Calculated properties

[PBEsol] rock-salt InN in Fm-3m, +1% strain applied along the [111] axis: computed E_gap = 0.0 eV; vs measured: unstrained InN (phase not stated): band gap 0.7 eV (typical value)
[r²SCAN] monoclinic Ca3WO6 in C2/m, +1.5% strain applied along the [100] axis: ⟨ε∞⟩ = 4.022, n∞ (orientational average) = 2.006